Simulation summary

When the reaction O-H* + SnMe(NMe2)3 → O-SnMe(NMe2)2* + HNMe2 (first ligand exchange) on hydroxylated α-Al2O3(0001), with 15.3 bridging OH per nm² (1.37 nm² cell) is calculated with RPBE//r2SCAN+rVV10 (remark: not checked against measurements; other bonds change too), the energy of reaction ΔE$_{r}$ (reactants and products both separated) is 0.00 eV.

When the etch step *Co + *F → CoF(g) (the Co is an adatom, and takes F from the terrace) on F-covered Co(0001) (1.2 F atoms per nm² on the terrace) (surface unit cell of 0.84 nm²) is calculated with r2SCAN+rVV10 (remark: not checked against measurements; the open-shell product is less sure), the ΔE$_{r}$ for forming the separated products is 3.72 eV and the E$_{des}$ of the gaseous product is 3.71 eV.

We ran r2SCAN+rVV10//rev-vdW-DF2 on the reaction Zr(cyclo[C(CH2)CHCHCHCH])* → Zr* + cyclo[C(CH2)CHCHCHCH]* on Al-terminated D023-ZrAl3(110) (remark: this method puts whole depositions too far uphill) and found that its reaction energy with each species adsorbed separately is 2.10 eV.

When SiH$_{3}$CH$_{3}$* → SiH$_{2}$CH$_{3}$* + H* over Si-terminated NbSi$_{2}$(10$\bar{1}$2) in the presence of 7.8 CH$_{3}$ per nm² (1.53 nm² surface supercell) is calculated with rev-vdW-DF2 (remark: not checked against measurements; the surface itself rearranges; the layer rearranges into a higher form than its reference, and a lower one may exist; an adsorbed state may be short-lived; may include a further rebuilding of the surface), the reaction energy with each species adsorbed separately is -0.28 eV.